Computed values

Crystal, Symmetry, Case, Method, E_sol(Mg) [eV], Mg dissolution enthalpy under solute-saturated conditions [eV], ΔV per Mg atom [Å^3]
MnGe2, I4/mcm, dilute Mg solute, r²SCAN, -0.12, 0.48, 7.8